Calculated properties

hydroxylated (0001) face of hexagonal wurtzite ZnO with OH in bridging positions at 5.6 groups per nm², reaction O-H* + RuCp2 → O-Ru(C5H5)* + CpH (RuCp2 = bis(cyclopentadienyl)ruthenium), 10 Pa gas pressure, 1.08 nm² cell / transition-state theory on optB88-vdW//r2SCAN+rVV10 (remark: not checked against measurements; the polar slab has an unscreened field) / Arrhenius activation energy for product desorption into the gas phase at 250 °C: 0.79 eV / log10 k_des (k_des in s⁻¹) for the gaseous product at 250 °C: 10.6
non-crystalline Al2O3 with 7.2 surface OH groups per square nanometer, reaction O-[C4H12NSi]* + MoO2(acac)2 → O-MoO(acac)2(O[C4H12NSi])* (MoO2(acac)2 = bis(acetylacetonato)dioxomolybdenum) at a full inhibitor layer of bis(dimethylamino)dimethylsilane (bound by SiMe2(NMe2)2 + H* → SiC4H12N* + C2H7N; 1.8 per nm²), less one molecule per cell,, in-plane cell area 1.11 nm² / ωB97M-V//r2SCAN+rVV10 (remark: not checked against measurements; one patch of a glass that a learned potential made; the slab has a lower form) / E(adsorbed products) − E(separated reactants): -1.00 eV
bare Cu(111), (cyclopentadienyl)tris(dimethylamido)hafnium adsorbed on a full inhibitor layer of butyltrihydroxysilane (bound by Si(nBu)(OH)3 → SiC4H11O3* + ½ H2; 5.4 per nm²), 1.48 nm² cell, gas at 10 Pa / transition-state theory on optB88-vdW//r2SCAN+rVV10 (remark: not checked against measurements; the reference layer relaxed to a lower form; with estimated vibrations) / log₁₀ of the equilibrium fractional surface coverage of the undissociated molecule at 250 °C, reactions excluded: -8.9
non-crystalline HfO2 with 6.7 surface OH groups per square nanometer, reaction O-H* + HfCpCl3 → O-HfCl3* + CpH (HfCpCl3 = trichloro(cyclopentadienyl)hafnium) at a full inhibitor layer of butanethiol (bound by BuSH + OH* → C4H9S* + H2O; 3.3 per nm²), 10 Pa gas pressure, 1.19 nm² cell / transition-state theory on optB88-vdW//r2SCAN+rVV10 (remark: not checked against measurements; a surface atom is drawn up, over an unknown barrier; an unconfirmed saddle; one patch of a glass that a learned potential made; the separated products may be too high; with estimated vibrations) / log10(net TOF / s⁻¹) at 150 °C, without competing reactions: -11.4 / log10(net TOF / s⁻¹) at 250 °C, without competing reactions: -7.5 / log10(net TOF / s⁻¹) at 350 °C, without competing reactions: -6.5
non-crystalline SiO2 with 4.1 surface OH groups per square nanometer, reaction Mo(MeCp)(CO)2(NO) → Mo(MeCp)(CO)(NO)* + CO (Mo(MeCp)(CO)2(NO) = dicarbonyl(methylcyclopentadienyl)(nitrosyl)molybdenum) at a full inhibitor layer of (dimethylamino)trimethylsilane (bound by SiMe3(NMe2) + H* → SiC3H9* + C2H7N; 2.8 per nm²), less one molecule per cell,, in-plane cell area 1.45 nm² / HSE06-D3(BJ)//r2SCAN+rVV10 (remark: not checked against measurements; an unconfirmed saddle; one patch of a glass that a learned potential made; the slab has a lower form) / transition-state energy referenced to the reactants at infinite separation: 1.08 eV / surface reaction barrier starting from the adsorbed state: 1.88 eV / shift of the transition-state energy by the inhibitor, inhibited less uninhibited surface, each at its best site: 0.29 eV
bare tungsten(110), trimethylaluminium adsorbed on a full inhibitor layer of aniline (bound by aniline → C6H6N* + ½ H2; 2.7 per nm²), less one molecule per cell,, 10 Pa gas pressure, 1.48 nm² cell / transition-state theory on r2SCAN+rVV10 (remark: not checked against measurements; with estimated vibrations) / log₁₀ of the equilibrium fractional surface coverage of the undissociated molecule at 250 °C, reactions excluded: 0.0
bare ruthenium(0001), reaction C8H20NSi* + H2O → SiMe2(nBu)(NMe2) + OH* at a full inhibitor layer of butyl(dimethylamino)dimethylsilane (bound by SiMe2(nBu)(NMe2) → SiC8H20N* + ½ H2; 1.9 per nm²), 10 Pa gas pressure, 1.57 nm² cell / transition-state theory on r2SCAN+rVV10 (remark: this method missed its lab check on layers' densities and losses; the loss may only thin the layer) / log10(net TOF / s⁻¹) at 150 °C, without competing reactions: -3.8 / log10(net TOF / s⁻¹) at 250 °C, without competing reactions: -2.7 / log10(net TOF / s⁻¹) at 350 °C, without competing reactions: -1.9 / log10(net TOF / s⁻¹) at 450 °C, without competing reactions: -1.4
TiN(111) with F adsorbed at full coverage in the would-be N positions of the next layer, reaction F* + Hf(NEtMe)4 → NEtMe* + HfF(NEtMe)3 (Hf(NEtMe)4 = tetrakis(ethylmethylamido)hafnium), in-plane cell area 0.93 nm² / r2SCAN+rVV10 (remark: this method missed its lab check on barriers; a higher saddle may lie on the way; a structure isn't fully relaxed; crowded by its periodic images) / surface reaction barrier starting from the adsorbed state: 1.87 eV / transition-state energy referenced to the reactants at infinite separation: 0.88 eV
bare molybdenum(110), H2 adsorbed on a full inhibitor layer of trimethoxy(phenyl)silane (bound by SiPh(OMe)3 → SiC9H13O3* + ½ H2; 1.3 per nm²), in-plane cell area 1.54 nm² / rev-vdW-DF2//r2SCAN+rVV10 (remark: r2SCAN+rVV10 missed its lab check on layers' densities and losses) / E_ads of the molecule (negative = bound): -0.27 eV